Compound  Method  Remark  Result
a single Mg adatom at a B step (with a triangular microfacet) of Pd(111)  r²SCAN+rVV10  this method missed its lab check on barriers; the slab's magnetism may be an artefact  hopping barrier on the upper terrace 0.099 eV; hopping barrier along the step's foot 0.255 eV; barrier for descending the step by a hop, from its upper edge 0.613 eV; Ehrlich-Schwoebel barrier by a hop (descent saddle less terrace saddle) 0.607 eV; barrier for descending the step by exchange, from its upper edge 0.313 eV; Ehrlich-Schwoebel barrier by exchange (descent saddle less terrace saddle) 0.307 eV
dissociation step *CHCHO → *HCO + *CH on the (100) facet of Ir  optB88-vdW//rev-vdW-DF2  not checked against measurements  reaction energy (each species adsorbed separately) -0.52 eV